* Ru2CsO8 (space group R-3m, #166): r2SCAN electrons per atom (filled shells, Cs 5p) 6.0, band centre from the Fermi level (filled shells, Cs 5p) -7.52 eV, electrons per atom (filled shells, Ru 4d) 5.1, band centre from the Fermi level (filled shells, Ru 4d) -7.34 eV, electrons per atom (filled shells, O 2p) 4.6, band centre from the Fermi level (filled shells, O 2p) -4.40 eV
* PtPd3Ge4 (space group Pm, #6): r2SCAN electrons per atom (filled shells, Pd 4d) 9.2, band centre from the Fermi level (filled shells, Pd 4d) -4.03 eV, electrons per atom (filled shells, Pt 5d) 8.9, band centre from the Fermi level (filled shells, Pt 5d) -4.28 eV, electrons per atom (filled shells, Ge 4s) 1.5, band centre from the Fermi level (filled shells, Ge 4s) -9.06 eV
* ordered In0.75Ga1.25O3 (space group Ia-3d, #230): r2SCAN electrons per atom (filled shells, Ga 4p) 0.8, band centre from the valence band top (filled shells, Ga 4p) -3.10 eV, electrons per atom (filled shells, O 2p) 4.9, band centre from the valence band top (filled shells, O 2p) -1.99 eV
* Na2Pb2MgO6 (space group C2/m): r2SCAN electrons per atom (filled shells, Pb 6s) 0.9, band centre from the valence band top (filled shells, Pb 6s) -6.36 eV, electrons per atom (filled shells, Pb 6p) 0.9, band centre from the valence band top (filled shells, Pb 6p) -2.81 eV, electrons per atom (filled shells, O 2p) 5.0, band centre from the valence band top (filled shells, O 2p) -1.41 eV
* Ga2CaGe (space group Pnma, #62): r2SCAN electrons per atom (filled shells, Ge 4p) 2.9, band centre from the Fermi level (filled shells, Ge 4p) -3.70 eV
* HfTi4Ta (space group C2/m): r2SCAN electrons per atom (filled shells, Hf 5d) 3.2, band centre from the Fermi level (filled shells, Hf 5d) -1.44 eV, electrons per atom (filled shells, Ti 3d) 2.9, band centre from the Fermi level (filled shells, Ti 3d) -1.11 eV, electrons per atom (filled shells, Ta 5d) 4.2, band centre from the Fermi level (filled shells, Ta 5d) -1.52 eV
* thallium calcium bromide (TlCaBr3) (space group Cmcm, #63): r2SCAN+rVV10 electrons per atom (filled shells, Tl 6s) 2.0, band centre from the valence band top (filled shells, Tl 6s) -3.19 eV, electrons per atom (filled shells, Tl 6p) 0.8, electrons per atom (filled shells, Br 4p) 5.6, band centre from the valence band top (filled shells, Br 4p) -1.50 eV
* ordered Mg0.5Zn0.5Ag3 (space group P-6m2, #187): r2SCAN electrons per atom (filled shells, Ag 4d) 9.9, band centre from the Fermi level (filled shells, Ag 4d) -5.05 eV, electrons per atom (filled shells, Zn 3d) 10, band centre from the Fermi level (filled shells, Zn 3d) -7.60 eV
* C12H8Cl2N2O5 (space group Cc, #9): r2SCAN+rVV10 electrons per atom (filled shells, C 2p) 2.3, band centre from the valence band top (filled shells, C 2p) -5.83 eV, electrons per atom (filled shells, H 1s) 0.5, band centre from the valence band top (filled shells, H 1s) -7.35 eV, electrons per atom (filled shells, O 2p) 4.6, band centre from the valence band top (filled shells, O 2p) -4.01 eV
* Ni3Mn3S8 (space group R-3m): r2SCAN electrons per atom (filled shells, Ni 3d) 8.6, band centre from the Fermi level (filled shells, Ni 3d) -2.29 eV, electrons per atom (filled shells, Mn 3d) 5.3, band centre from the Fermi level (filled shells, Mn 3d) -3.67 eV, electrons per atom (filled shells, S 3p) 4.7, band centre from the Fermi level (filled shells, S 3p) -4.18 eV
* Pd2BaGe2 (space group Cmcm, #63): r2SCAN electrons per atom (filled shells, Ge 4p) 3.0, band centre from the Fermi level (filled shells, Ge 4p) -2.83 eV
* LaSc2Ni9 (space group R-3m): r2SCAN electrons per atom (filled shells, Ni 3d) 8.8, band centre from the Fermi level (filled shells, Ni 3d) -1.96 eV